Simulation summary

1. Ge(110), with one H on each top Ge atom, etch step (*Ge)(*GeH)2Ge• + CH3F(g) → (*Ge)(*GeH)2GeF + CH3(g) (the dangling bond taking F from CH3F), 1.36 nm² cell: HSE06-D3(BJ)//r²SCAN+rVV10 (remark: its k-points omit Γ, so the gap may be too wide) computed initial thin-slab band gap including surface states 1.14 eV, highest occupied level of the slab relative to the vacuum level before reaction -5.04 eV, E_LUMO (slab, before reaction, vs. vacuum) -3.90 eV, computed HOMO–LUMO gap of the thin slab at the transition state, including surface states 1.12 eV, computed gap between the highest occupied and lowest unoccupied levels of the thin slab, surface states included, after the step and loss of any gaseous product 2.48 eV, E_HOMO − E_vac of the slab (after the step, any gaseous product desorbed) -5.35 eV
2. SiH3Cl* dissociation to SiH2Cl* + H* on the (111) face of Si-terminated NiSi2 carrying 7.8 CO per nm², 1.15 nm² cell: harmonic transition-state theory on r²SCAN+rVV10//rev-vdW-DF2 (remark: the same calculation in rev-vdW-DF2 missed its lab check on clean surfaces' barriers; the surface itself rearranges; the layer rearranges into a lower form than its reference; an adsorbed state may be short-lived; the layer has a lower arrangement that the search missed; counts from the reactant's rearranged layer; the layer is metastable) log10 of the rate constant of the forward reaction in s⁻¹ at 200 °C 2.1, log10 of the rate constant of the forward reaction in s⁻¹ at 300 °C 3.8, log10 of the rate constant of the forward reaction in s⁻¹ at 400 °C 5.0
3. gaseous Ru(cod), name: (1,5-cyclooctadiene)ruthenium: G0W0@ωB97X-D3(BJ)//ωB97X-D3(BJ) (remark: not checked against measurements) IE of occupied level 13, numbered from the top with degenerate levels merged 14.7 eV, IE of occupied level 14, numbered from the top with degenerate levels merged 15.2 eV, IE of occupied level 15, numbered from the top with degenerate levels merged 16.1 eV, IE of occupied level 16, numbered from the top with degenerate levels merged 16.7 eV, IE of occupied level 17, numbered from the top with degenerate levels merged 17.7 eV, IE of occupied level 18, numbered from the top with degenerate levels merged 19.0 eV
4. Ti2AlC [No. 194], antimony diffusing by the vacancy mechanism, on Al's site, paired with a vacancy of Al: RPBE on r²SCAN geometries (remark: not checked against measurements) binding energy of the solute–vacancy pair (positive values mean binding) 0.21 eV
5. alpha-Al2O3 [R-3c], Ca on Al's site next to a vacancy of O, in its lowest form at each charge: DFT-r2SCAN (remark: not checked against measurements) (0/−) defect level above the top of the valence band 4.24 eV, pressure dependence of the (0/-1) level above E_V, d(E_T − E_V)/dP 5 meV/GPa, pressure coefficient of the (0/-1) transition level relative to the conduction band, as depth below the CBM 45 meV/GPa
6. reaction IrO(EtCp)* → Ir(EtCp)* + O* on Ir(100): rev-vdW-DF2 (remark: this method missed its lab check; an adsorbate's ring lies on the surface, and has nearly left its metal) forward barrier E_a,fwd, referenced to the adsorbed reactant 0.59 eV
7. the product complex of the gas-phase protolysis ReF6 + H2O2 → Re(OOH)F5 + HF, doublet: ωB97X-D3(BJ) relative entropy at 298 K and 1 bar (vs. separated reactants) -163.0 J/(mol K), bond length d_F–H of the additional bond between the two reacting species 1.60 Å, F-H Mayer bond order (extra bond between the reactants) 0.13, q_Hirshfeld (first reactant fragment) -0.22 e, net spin population (α − β) on the first reactant moiety 0.97
8. gaseous GaMe(NMe3), name: methyl(trimethylamine)gallium: G0W0@ωB97X-D3(BJ)//ωB97X-D3(BJ) IE of occupied level 1, numbered from the top with degenerate levels merged 6.9 eV
9. O interstitial near the o-Hf0.5Zr0.5O2(100)/a-Al2O3 interface, 4.7 Å into the orthorhombic Hf0.5Zr0.5O2 from interface 2, bonded to 1 Hf + 2 Zr at charge 0, bonded to 2 Hf + 2 Zr at charge -2: DFT-r2SCAN (remark: one site in one model; shallow levels aren't counted; the defect moves or rebonds away from this site; its depth differs with its charge) thermodynamically stable charge state at E_F = E_VBM of orthorhombic Hf0.5Zr0.5O2 0.00 e, stable charge q for E_F at the CBM of orthorhombic Hf0.5Zr0.5O2 -2 e
10. Cl_O in a-InGaZnO4 (cooling rate 3 K/ps): DFT-HSE06 (remark: a learned potential made the glass; not checked against measurements; some of the neutral vacancies are shallow in r2SCAN, and may ionise in a larger cell) standard deviation over sites of the Fermi level, counted upwards from the conduction band minimum, at which the ion takes two electrons and parts into a neutral O vacancy and a distant ion (charge +1) 0.23 eV
11. In(CH3)F2 + HF → InF3 + CH4 (gas-phase protonolysis): ωB97X-D3(BJ) interatomic distance R(In-F) of the newly created bond in the first product 1.92 Å, In–F Mayer bond order in the first product (new bond) 0.91, partial atomic charge (Hirshfeld) on In in product 1 0.99 e, H–C internuclear separation for the new bond in the second-listed product 1.10 Å, H-C Mayer BO (bond formed, product 2) 1.00
12. In-doped layered hexagonal GaN (16.7% of cation sites, layers held flat), clamped to the wurtzite phase's (0001) plane at -3% biaxial strain, one quasi-random Ga40In8N48 cell: HSE06 on r²SCAN+rVV10 geometries (remark: not checked against measurements) energy above the wurtzite film 640.8 meV per formula unit